Formula; Symmetry; Functional; Result
FeKRhS₃; P2₁/m; r²SCAN; "field gradient Vzz (K) -1.57 ×10²¹ V/m²; field gradient's asymmetry (K) 0.50; quadrupole coupling size (K) 2.28 MHz; highest NQR line (K) 1.19 MHz; field gradient Vzz (Fe) -6.38 ×10²¹ V/m²; field gradient's asymmetry (Fe) 0.35"
Cl₆MgPuRb; P-31c; r2SCAN+U; "field gradient Vzz (Rb) -1.70 ×10²¹ V/m²; field gradient's asymmetry (Rb) 0.13; quadrupole coupling size (Rb) 5.48 MHz; highest NQR line (Rb) 2.75 MHz; field gradient Vzz (Mg) -0.089 ×10²¹ V/m²; field gradient's asymmetry (Mg) 0.49"
CuN₄Pu₂Sr; Cmcm; r²SCAN; "field gradient Vzz (Sr) -3.92 ×10²¹ V/m²; field gradient's asymmetry (Sr) 0.14; quadrupole coupling size (Sr) 28.9 MHz; highest NQR line (Sr) 4.82 MHz; field gradient Vzz (Cu) -0.51 ×10²¹ V/m²; field gradient's asymmetry (Cu) 0.38"
BeFrO₄P; Pnma; r²SCAN; "field gradient Vzz (P) 0.61 ×10²¹ V/m²; field gradient's asymmetry (P) 0.52"